Computed values

r²SCAN+rVV10 run on monoclinic RbLa2CuS6 (C2/m) finished: density = 4.11 g/cm³, energy above competing phases = 24 meV/atom, cohesive energy = 4.78 eV/atom
r2SCAN meta-GGA run on orthorhombic Cr2AlB2 (Cmmm) finished: density = 5.40 g/cm³, energy above competing phases = -27 meV/atom, cohesive energy = 4.98 eV/atom, states at Fermi level = 0.56 per eV per atom
r²SCAN+rVV10 run on tetragonal Na2Y2Sb2O (I4/mmm) finished: density = 5.07 g/cm³, cohesive energy = 4.34 eV/atom, states at Fermi level = 0.019 per eV per atom
r²SCAN+U run on triclinic K3Cr4F12 (P1) finished: density = 3.38 g/cm³, energy above competing phases = 33 meV/atom
r2SCAN meta-GGA run on rhombohedral K2Ca(CO3)2 (R-3m) finished: density = 2.63 g/cm³, energy above competing phases = -18 meV/atom, cohesive energy = 5.45 eV/atom [measured: density = 2.61 g/cm³ (buetschliite)]
r2SCAN meta-GGA run on Ba2LaCu3O6 (P4/mmm) finished: density = 6.36 g/cm³, energy above competing phases = -19 meV/atom, cohesive energy = 5.16 eV/atom, states at Fermi level = 0.14 per eV per atom
r²SCAN+rVV10 run on trigonal GaZrSe3 (P3m1) finished: density = 5.20 g/cm³, energy above competing phases = 3 meV/atom, cohesive energy = 4.62 eV/atom
r²SCAN+U run on monoclinic CaNi3O6 (C2/m) finished: density = 4.55 g/cm³, energy above competing phases = 2 meV/atom
r2SCAN meta-GGA run on orthorhombic Li2TiO3 (Immm) finished: density = 3.56 g/cm³, energy above competing phases = 19 meV/atom, cohesive energy = 5.58 eV/atom [measured: Li2TiO3 (C2/c): density = 3418 kg/m³]
r2SCAN meta-GGA run on orthorhombic KVS2 (Pna2_1) finished: density = 2.44 g/cm³, energy above competing phases = 115 meV/atom, cohesive energy = 4.12 eV/atom, states at Fermi level = 0.11 per eV per atom
r2SCAN meta-GGA run on hexagonal KNaCu4Te4 (P6_3/mmc) finished: density = 5.50 g/cm³, energy above competing phases = 31 meV/atom, cohesive energy = 3.09 eV/atom, states at Fermi level = 0.57 per eV per atom
r2SCAN meta-GGA run on triclinic Bi3O3(OH)F2 (P1) finished: density = 7.87 g/cm³, energy above competing phases = 45 meV/atom, cohesive energy = 3.83 eV/atom
r2SCAN meta-GGA run on tetragonal TaMn6Ir6 (I4/mmm) finished: density = 15.06 g/cm³, energy above competing phases = 52 meV/atom, cohesive energy = 5.85 eV/atom, states at Fermi level = 0.62 per eV per atom
r²SCAN+U run on monoclinic MnOF2 (C2/c) finished: density = 4.09 g/cm³, states at Fermi level = 0.036 per eV per atom
r2SCAN meta-GGA run on K5Na3S4 (I-42m) finished: density = 1.84 g/cm³, energy above competing phases = 54 meV/atom, cohesive energy = 2.84 eV/atom
r2SCAN meta-GGA run on monoclinic Na3AlTi2O6 (C2/m), NSP calculation finished: density = 3.88 g/cm³, cohesive energy = 5.44 eV/atom, states at Fermi level = 0.167 per eV per atom